Formula	Symmetry	Case	Theory	Remark	Result
SiH2Cl2 adsorbed on bare Pd(111)	-	coverage 0.95 per nm², reacted: split into SiCl2 (on Pd) and 2 × H (on Pd), 2 Si-H bonds opened	r²SCAN+rVV10	-	d_min(Si_ads-Pd_surf) 2.25 angstrom; d_min(H_ads-Pd_surf) 1.78 angstrom
Cl-covered Si(001)-2×1	-	reaction SiH4(g) + Cl* → H* + SiH3Cl(g) (exchange with a surface group; the two bonds swap partners) at a surface Si atom, 2.36 nm² cell	HSE06-D3(BJ)//r²SCAN+rVV10	not checked against measurements	ΔE_ads before reaction (negative if bound) -0.18 eV; E(separated products) − E(separated reactants) 0.03 eV; energy of reaction from isolated reactants to adsorbed products, before any product desorbs 0.01 eV
potassium graphitide (KC8)	No. 70	r2SCAN structure, axes a < b < c	HSE06 + Boltzmann transport with a constant relaxation time	the same calculation in r2SCAN missed its lab check on Hall coefficients for a constant mean free path; a component's sign depends on the scattering that is assumed; so anisotropic that a polycrystal's value can lie far from the mean	low-field ordinary Hall constant at 295 K for a field applied along the a direction (positive if hole-like) -7.49 ×10⁻¹⁰ m³/C; ordinary R_H (B ∥ b, B → 0, 295 K) 2.00 ×10⁻¹⁰ m³/C; ordinary Hall resistivity per unit field ρ_H/B at 295 K for weak B along c (negative for electron-like conduction) 1.80 ×10⁻¹⁰ m³/C; low-field ordinary Hall constant at 295 K, averaged over field directions (positive if hole-like) -1.23 ×10⁻¹⁰ m³/C
fluorinated α-Al2O3(0001), θ(F) = 10.2 nm⁻²	-	reaction Al* + F* + Sn(acac)2(g) → Al(acac)* + SnF(acac)(g) at a top Al atom (originally bonded to 3 F and 3 O), in a rebuilt form of the surface, 1.37 nm² cell	HSE06-D3(BJ)//r²SCAN+rVV10	not checked against measurements; the starting site has a lower form; the surface has many rebuilt forms, and lower ones may exist	ligand uptake energy (negative = exothermic) -1.94 eV
gas-phase reaction AsMe2(OtBu) → AsMe2 + OtBu	-	-	a collision-limit estimate on CCSD(T)//PBE0-D3(BJ)	not checked against measurements	log10 k_∞ (s⁻¹), upper bound, 200 °C -14.9; log10 k_∞ (s⁻¹), upper bound, 300 °C -8.9; log10 k_∞ (s⁻¹), upper bound, 400 °C -4.7
monoclinic HfO2	P21/c	C on O's site next to Si on Hf's site, in its lowest form at each charge	DD-r²SCAN	not checked against measurements	relaxation volume for q = -2, E_F at the VBM 8.3 Å³; trace of the relaxation volume tensor for q = -2, E_F at the CBM 5.8 Å³; sensitivity of the defect formation energy to biaxial tensile strain in the (001) plane, charge state -2, electron chemical potential at the VBM -51 meV/%; ∂E_form/∂ε for [100] uniaxial loading with free lateral relaxation, tensile strain positive, charge -2, Fermi energy at the VBM -200 meV/%
delta-ZnCl2 (100)	-	reaction Zn(CH3)* + Cl* → Zn vacancy + ZnCl(CH3)(g) at a top Zn atom (originally bonded to 4 Cl), 1.82 nm² cell	RPBE//r²SCAN+rVV10	not checked against measurements; a state may be metastable	desorption energy of the etching product 0.30 eV
outward diffusion of N at the ferromagnetic Co(0001) surface	-	2.1 N atoms/nm², from its most stable site up to 2.15 Å deep to that on the surface	BEEF-vdW on rescaled rev-vdW-DF2 geometries	-	overall activation barrier E_a (not ZPE-corrected) 0.41 eV